Simulation summary

Within PET-OMat-S (machine-learned potential), a Ni atom occupying a Pt lattice site in L12 MnPt₃ (#221) (1-in-24 replacement) is found to have a substitution energy E_sub of 0.25 eV.

A neutral Pd vacancy (next to 3 Co and 9 Pd) in Co2Pd3 (R-3m) (35-atom cell) was studied in r²SCAN (remark: doubtful: the cells may differ in a second way, such as a distortion that only some of them made, so their differences needn't come from the stated change), where its density of states N(E) averaged over approximately EF ± 0.4 eV equals 0.968 states/eV per atom and its spin polarization ratio near the Fermi energy equals -52.27 %.

A P atom occupying a S lattice site (next to 1 Ta and 2 V) in Ta₂WVS₈ (#25) (1-in-16 replacement) was studied in GGA-PBEsol, where its density of states N(E) averaged over approximately EF ± 0.4 eV equals 0.522 states/eV per atom, its spin polarization ratio near the Fermi energy equals -1.02 %, its total spin magnetic moment of the cell equals 2.208 Bohr magnetons and its maximum local spin moment equals 0.923 Bohr magnetons.

Within r2SCAN+SOC, La2Pd2ZnSn (Pmc21) (remark: doubtful: it includes the strain energy of another functional's geometry) is found to have a formation enthalpy of -0.84 eV/atom.